Computed values

Si (space group Fd-3m), interstitial K at the Frank partial of interstitial type, Burgers vector 1/3⟨111⟩, line along ⟨110⟩, fault plane (111), core structure: 5/7 ring, with every atom fourfold, one defect per 15.4 Å of line
functional: HSE06 on r²SCAN geometries
remark: the same calculation in r2SCAN missed its lab check
defect–dislocation binding energy at E_F = E_V + 0.19 eV, positive for attraction: 2.61 eV
defect–dislocation binding energy at E_F = E_V + 0.8 eV, positive for attraction: 2.99 eV

a-InGaZnO4 (cooling rate 270 K/ps), Ga atom (bonded to 4 O; 3.54 Å from the defect) at an O vacancy (charge +2; the missing O was bonded to 3 In and 1 Ga; nearest metals In at 2.2 Å, In at 2.3 Å, Ga at 2.3 Å, In at 2.7 Å and In at 3.4 Å)
functional: DFT (r2SCAN)
remark: not checked against measurements; a learned potential made the glass; the structure isn't a minimum in HSE06; without the cell's charged background, about 0.2 eV higher per unit of positive charge; with the core hole its sign may differ
initial-state contribution to the Ga 1s binding energy shift from the average over Ga atoms in the defect-free film: 0.20 eV
Ga 1s BE shift (initial state only, same atom, defective minus pristine): 0.07 eV